First-principles data

CuErOS (space group R-3m, rhombohedral) | DFT-r2SCAN (remark: 4f moments left out) | magnetic moment per atom: 0.00 μB/atom
V2Ta2TiO10 (space group P-421m, tetragonal) | DFT-HSE06 | calculated minimum vertical gap between the valence and conduction bands: 2.76 eV | theoretical density: 6.82 g cm⁻³ | decomposition energy (negative if stable): 9 meV per atom
CrCa2O4(0 0 1) surface (space group Pbam, orthorhombic) | DFT-r2SCAN | work function Φ: 4.20 eV
ZrSc3MgN5 (space group Cm, monoclinic) | DFT-r2SCAN | formation energy from the elements: -1.95 eV/atom
Y4C3 (space group I-43d, cubic) | DFT-r2SCAN | calculated energy gap: 0.80 eV
GdCu6AlSb6F42 (space group P-1) | DFT-r2SCAN | formation energy from the elements: -2.43 eV/atom
CsAsO3 (space group P21/c, monoclinic) | DFT-r2SCAN | r2SCAN-calculated ε_inf: 2.67
PdBa2O3 (space group Immm, orthorhombic) | r2SCAN+rVV10 | calculated minimum vertical gap between the valence and conduction bands: 0.83 eV
Ag2HgSnTe4 (space group I-42m), (101) surface | r2SCAN+rVV10 (remark: perhaps lowered by a distortion) | surface energy γ: 0.36 J m-2
AlInCu2O4 (space group P2/c, monoclinic) | DFT-r2SCAN | formation energy from the elements: -1.76 eV/atom
Sr3SiO5 (tristrontium silicate) (space group P4/ncc, tetragonal) | r2SCAN+U, at the excited state's structure | depth of the Ce³⁺ 5d level below the conduction band minimum: 1.39 eV
BeRh (space group Pm-3m, cubic) | DFT-r2SCAN | formation energy from the elements: -0.63 eV/atom